* BaScCuSe₃ [P2₁/m]: r²SCAN conduction-band effective mass 0.55 mₑ